DFT results

orthorhombic MgPtPdAg (space group Pmmm), neutral point defect Ag_Pt, supercell size: 32 atoms by LDA => mean density of states in a window of roughly ±0.4 eV centred on EF 0.375 states/eV per atom
monoclinic Sc2Nb2Fe2SiGe3 (space group Cm) by r2SCAN+rVV10 => mean density of states in a window of roughly ±0.4 eV centred on EF 0.662 states/eV per atom, mixing energy relative to ScNbFeSi2 and ScNbFeGe2 in the C2/m structure -30.09 meV/atom
tetragonal Sr2RuRhGe2 (space group P-4m2), neutral point defect Rh_Ge, supercell size: 24 atoms by r2SCAN+D3(BJ)-ATM => mean density of states in a window of roughly ±0.4 eV centred on EF 0.489 states/eV per atom
monoclinic NiPdAl2 (space group P2_1) by HSE06 => mean density of states in a window of roughly ±0.4 eV centred on EF 0.242 states/eV per atom